Calculations on KNa2Ag2Br5 (space group C2/m) with r2SCAN+rVV10 yield an electron effective mass along [010] of 0.30 m_0, an effective mass of electrons at an angle of 9° to the crystallographic c axis of 0.32 m_0 and an effective mass of conduction electrons along a direction inclined 9° to the reciprocal lattice vector a* of 0.34 m_0.